Simulation summary

decomposition of adsorbed Si(CH3)3(OC(CF3)(CHC(CF3)(O))) to adsorbed Si(CH3)2(OC(CF3)(CHC(CF3)(O))) and adsorbed CH3 on Ir(111)
functional: RPBE//rev-vdW-DF2
remark: the reactant is unbound in this method, so this means little
reaction barrier measured from the adsorbed reactant: 1.37 eV

the gas-phase dissociation AuMe(PF3) → AuMe + PF3
functional: PBE0-D3(BJ)//ωB97X-D3(BJ)
remark: not checked against measurements
BDE(0 K): 1.52 eV

an antiparallel bilayer of SnS2 on GaS in AbbA BaC stacking, sites lettered from the bottom, anions in capitals, strained to a common lattice
functional: rev-vdW-DF2
remark: not checked against measurements
E_v vs. top-surface vacuum level: -6.348 eV
conduction-band minimum (CBM) measured from the upper-surface vacuum level: -5.433 eV

gas-phase reaction CH3CN → CH2CN + H
functional: optB88-vdW//PBE0-D3(BJ)
enthalpy of reaction at 298 K: 386.4 kJ mol⁻¹

gas-phase ion-pair formation e⁻ + Mo(O)Me → MoO⁺ + CH3⁻ + e⁻
functional: CCSD(T)//ωB97X-D3(BJ)
remark: not checked against measurements; some of this molecule's thresholds have a large triples correction; a ground state's spin is unsure
E_th (thermochemical, 0 K): 10.22 eV

Sr-doped ferroelectric HfO2 (Pca21, 6.25% cation substitution, 3.12% of O sites vacant for charge compensation) with dopants filling adjacent (001) cation planes one after another, zero stress, Hf30Sr2O62 supercell, single domain, axis 1 ∥ long axis, axis 3 ∥ P (fluorite reference)
functional: r2SCAN
remark: not checked against measurements
stiffness coefficient C44: 83 GPa
stiffness coefficient C55: 73 GPa
stiffness coefficient C66: 106 GPa

H-covered Si(001)-2×1, reaction Si2Cl6(g) + H* → SiCl3* + SiHCl3(g) (exchange with a surface group; the two bonds swap partners) at a surface Ge atom next to Si, 2.36 nm² cell
functional: r2SCAN+rVV10
remark: its k-points omit Γ, so the gap may be too wide
slab ε_LUMO referenced to the vacuum level (after the step, any evolved gas removed): -3.55 eV

underdense amorphous InGaZnO4 of density 5.53 g/cm³, O atom (neighbours Zn at 1.87 Å (which has 4 O), Zn at 1.99 Å (5 O), In at 2.02 Å (5 O); 3.66 Å from the defect) at an O vacancy holding one H (charge -1; as H on metal; the missing O was bonded to 1 Ga and 2 Zn; nearest metals Zn at 1.8 Å, Zn at 2.5 Å, Ga at 2.7 Å, Zn at 3.4 Å and Ga at 3.8 Å)
functional: r2SCAN
remark: such values missed their lab check; a learned potential made the glass; metals trap two of the electrons, and in HSE06 such forms are almost never as stable as charge +1; the sign means little, as η is near 1
C_Q (e²qQ/h) of ¹⁷O: -3.38 MHz
η_Q: 0.92

wurtzite ZnO in P63mc, interstitial K
functional: r2SCAN with HSE06 band edges + a hydrogenic model with r2SCAN's band mass
remark: a lower state may be missing; the host's gap may be too narrow
transition level ε(0/+) measured from the VBM: 2.51 eV
transition level ε(0/+) measured down from the CBM: 0.03 eV

surface step CH2C(O)NC* + O* → CHC(O)NC* + OH* on the (10-15) face of ruthenium
functional: r2SCAN+rVV10//rev-vdW-DF2
remark: the same calculation in rev-vdW-DF2 missed its lab check
energy barrier measured from the isolated adsorbed reactants: 1.61 eV

aqueous cleavage of the Hf-O bond of Hf(OH)3-OSi(OH)3 (a cluster model of a silicate of Hf) by acid hydrolysis with H3O⁺, 1 M etchant, +3 explicit H2O, hydrolytic cleavage
functional: r2SCAN-D4/SMD//B3LYP-D4
remark: this method missed its lab check; the change with temperature is unreliable; the metal has fewer neighbors than in many solids, so may react far more easily than its film; the metal may hold too few waters; ωB97M-V's barriers on metals are below measured ones; forms with a further bridge, which can be much lower, were left out
log₁₀(k_TST/s⁻¹) per bond (80 °C, [etchant] = 1 M): 3.9
log₁₀(k_TST/s⁻¹) per bond (160 °C, [etchant] = 1 M): 5.3

In-Ga-Zn oxide (amorphous, 2:1:3 metal atomic ratio), O atom (bonded to 2 In and 2 Zn at 2.13 to 2.25 Å), quenched sample no. 2, free of defects
functional: r2SCAN
remark: such values missed their lab check; a learned potential made the glass
C_Q (e²qQ/h) of ¹⁷O: 3.04 MHz
η_Q: 0.54

gas-phase dissociation MoCpH(CO)3 → MoH(CO)3 + Cp
functional: B2GP-PLYP-D3(BJ)//ωB97X-D3(BJ)
remark: not checked against measurements
BDE(0 K): 5.35 eV

gaseous Rh(Me-amd)(CO), name: carbonyl(N,N'-dimethylacetamidinato)rhodium
functional: binary-encounter-Bethe (BEB) theory on Hartree-Fock orbitals with an ωB97M-V threshold
remark: not checked against measurements; Hartree-Fock's electronic state may differ from DFT's
electron-impact TICS at 50 eV: 20.8 Å²
electron-impact TICS at 70 eV: 22.4 Å²
electron-impact TICS at 100 eV: 22.2 Å²
electron-impact TICS at 200 eV: 18.2 Å²
electron-impact TICS at 500 eV: 11.0 Å²
electron-impact TICS at 1000 eV: 6.73 Å²

the gas-phase reaction Ca(C5Me5)2 → Ca(C5Me5) + C5Me5
functional: a collision-limit estimate on ωB97M(2)//PBE0-D3(BJ)
remark: not checked against measurements
log10 of the upper-bound first-order rate constant (s⁻¹) in the high-pressure limit at 200 °C: -16.9
log10 of the upper-bound first-order rate constant (s⁻¹) in the high-pressure limit at 300 °C: -10.3
log10 of the upper-bound first-order rate constant (s⁻¹) in the high-pressure limit at 400 °C: -5.6

N + K system (two neutral atoms in free space), lowest electronic state located, positive if the negative end points away from K
functional: scalar-relativistic r2SCAN
net electric dipole at a pair distance of 0.35 Å: 2.55 D
net electric dipole at a pair distance of 0.4 Å: 1.43 D
net electric dipole at a pair distance of 0.45 Å: 0.13 D
net electric dipole at a pair distance of 0.5 Å: -1.13 D
net electric dipole at a pair distance of 0.6 Å: -1.92 D
net electric dipole at a pair distance of 0.7 Å: -1.31 D

gas-phase dissociation InCl2(NEtMe) → InCl2 + NEtMe
functional: PBE0-D3(BJ)//ωB97X-D3(BJ)
remark: not checked against measurements
BDE(0 K): 2.20 eV

gas-phase reaction Hf(CH3O)(MeCp)2(CH3) + SiH(NH2)3 → HfH(CH3O)(MeCp)2 + Si(CH3)(NH2)3, second reactant: a molecular model of a hydride on nitride; surface modeled: silicon nitride
functional: PBE0-D3(BJ)//ωB97X-D3(BJ)
remark: not checked against measurements
ΔH‡ (298 K, singlet path, vs. separated reactants): 79.7 kJ mol⁻¹

gas-phase reaction e + AlS → Al⁺ + S + 2e
functional: B2GP-PLYP-D3(BJ)//ωB97X-D3(BJ)
remark: not checked against measurements
E_th (thermochemical, 0 K): 10.02 eV

rhombohedral Sb2Te3, Si on the Te site, substitutional 3a site bonded to 6 Sb, mean bond length at the site 3.17 Å, atoms exchanged with the pure elemental phases
functional: r2SCAN+rVV10 with HSE06 band edges
remark: an unsure finite-size correction; not checked against measurements
defect formation energy E^f for a mid-gap Fermi level: 1.32 eV
q minimizing the formation energy E_f(q) at E_F = E_g/2 above the VBM: -2 e

bare Cu(111), reaction C4H9S* + NH3 → BuSH + NH2* at a full inhibitor layer of butanethiol (bound by BuSH → C4H9S* + ½ H2; 6.1 per nm²), 1.48 nm² cell
functional: RPBE//r2SCAN+rVV10
remark: r2SCAN+rVV10 missed its lab check on layers' densities and losses
final-state energy with products adsorbed, relative to reactants at infinite separation: 2.57 eV
ΔE, separated reactants → separated products: 1.07 eV
by-product desorption energy: -1.50 eV

InAs (F-43m) with C on 3.7% of the As sites (6.6×10²⁰ cm⁻³), periodic array of neutral dopants, at the undoped r2SCAN+rVV10 lattice, no spin-orbit coupling
functional: TASK on r2SCAN geometries
remark: not checked against measurements
E_V − E_F: 0.197 eV
depth of the Fermi level below the CBM: 0.722 eV

GaH2⁺ + NH2 + 2e⁻ channel in electron ionization of gas-phase GaH2(NH2)
functional: r2SCAN-D4//ωB97X-D3(BJ)
remark: not checked against measurements
E_th (thermochemical, 0 K): 10.96 eV

clean (0001) facet of Co, reaction Ru(tmm)(CO)3 → C7H5O3Ru* + H* (by C-H scission; Ru(tmm)(CO)3 = tricarbonyl(trimethylenemethane)ruthenium) at a full inhibitor layer of acetic acid (bound by AcOH → C2H3O2* + ½ H2; 6.8 per nm²), less one molecule per cell,, 1.47 nm² supercell
functional: optB88-vdW//r2SCAN+rVV10
remark: not checked against measurements; the inhibitors move aside, over an unknown barrier
final-state energy with products adsorbed, relative to reactants at infinite separation: 0.60 eV